DFT results

Gd2O10Rb5Sc3 [Cmcm] | r2SCAN+rVV10 | shear modulus: 56 GPa | Young modulus: 141 GPa
GaRbS4Zn2 [C2/c], phosphorus substituting for sulfur | r2SCAN, against HSE06's band edges | EA − EV: 1.44 eV | energy separation between the deepest defect level and the nearest band edge: 1.44 eV | classical capture barrier: 1.56 eV
CaN2Ti [Pmmn], (010) slab | DFT-r2SCAN | surface energy σ: 1.3 J/m^2
AlBe2Rh [Fm-3m] | DFT-r2SCAN | shear modulus: 51 GPa | Young modulus: 139 GPa